intermetallic Fe5PtPd3Ni (space group #99), (110)-oriented surface, 3.7 Å thick by PBEsol -> density of states within about 0.2 eV of the Fermi level 1.027 states/eV per atom, spin polarisation near the Fermi level -66.64 %, largest spin moment on one atom 3.104 μB
intermetallic Pd2Au6Al, (100)-oriented film, approximately 14 Å thick, indexed in the ordered unit cell, with Ag on the outermost Au sites by HISS+SOC -> density of states within about 0.2 eV of the Fermi level 0.255 states/eV per atom
Mn4GeS8, (001)-oriented film, approximately 14 Å thick, indexed in the ordered unit cell, with Te on the outermost S sites by PBEsol (remark: doubtful) -> density of states within about 0.2 eV of the Fermi level 0.525 states/eV per atom, spin polarisation near the Fermi level 18.83 %, largest spin moment on one atom 1.484 μB
intermetallic Au8Ga3Sn2 (space group #12), (100)-oriented surface, 6.7 Å thick by HSE06 (remark: doubtful) -> density of states within about 0.2 eV of the Fermi level 0.328 states/eV per atom
Fe2Ni3Cu (space group P4/mmm), (110) surface, 7.0 Å film by PBEsol -> density of states within about 0.2 eV of the Fermi level 1.034 states/eV per atom, spin polarisation near the Fermi level -63.15 %, largest spin moment on one atom 2.936 μB
vanadium palladium nickel germanide (VPd2NiGe2) (space group #11), (001)-oriented surface, 21.6 Å thick by PBEsol -> density of states within about 0.2 eV of the Fermi level 0.623 states/eV per atom, spin polarisation near the Fermi level 14.30 %, largest spin moment on one atom 1.722 μB
intermetallic CaPtAl2 (space group #160), (11-20)-oriented surface, 10.8 Å thick by LDA (remark: doubtful) -> density of states within about 0.2 eV of the Fermi level 0.444 states/eV per atom
tantalum molybdenum silicide (TaMoSi) (space group #189) by rev-vdW-DF2 -> density of states within about 0.2 eV of the Fermi level 0.360 states/eV per atom